First-principles data

Within PBEsol, trigonal Zn₂PI (P3m1, no. 156) is found to have a lattice constant a of 4.028 Å, a c-axis lattice parameter of 7.153 Å, a crystallographic density D_x of 4.768 g/cc, a mean nearest-neighbour distance of 2.397 Å and a shortest nearest-neighbor distance of 2.249 Å.